1. Au₅Ag₂Cu₄ (C2/m): r2SCAN nearest neighbours (Cu–Au) 2.65 Å, nearest neighbours (Cu–Cu) 2.68 Å, nearest neighbours (Cu–Ag) 2.69 Å
2. WTlCsCl₆ (P312): HSE06 calculated least direct gap 1.29 eV
3. PbO (plumbous oxide) (Cmcm): r²SCAN+rVV10 mean Bader charge (Pb) 1.24 e, mean Bader charge (O) -1.24 e
4. Tl3PrY2Se6 (C2/m): HSE06 (remark: 4f levels left out) calculated least direct gap 2.18 eV, calculated band gap with spin-orbit coupling 1.69 eV, calculated least direct gap with spin-orbit coupling 2.02 eV